Calculated properties

compound  symmetry  functional  remark  heat of formation [eV atom⁻¹]
SnPbSi4Ge6  Cm  DFT-LDA  doubtful: it includes the strain energy of another functional's geometry  0.09
Ag3Cu3In2  Pmm2  GGA-PBE  doubtful: it includes the strain energy of another functional's geometry  0.18